LDA predicts that InGa<sub>3</sub>O<sub>6</sub> (space group Pc) (remark: doubtful: it includes the strain energy of another functional's geometry) has an In<sub>2</sub>O<sub>3</sub>–Ga<sub>2</sub>O<sub>3</sub> mixing energy (Pbcn endmembers as reference) of 15.54 meV per atom.